First-principles data

compound  system  method  largest Br-Ta-Cl angle [degrees]
gaseous TaClBr4⁻  doublet, anion of: tetrabromochlorotantalum  ωB97X-D3(BJ)  122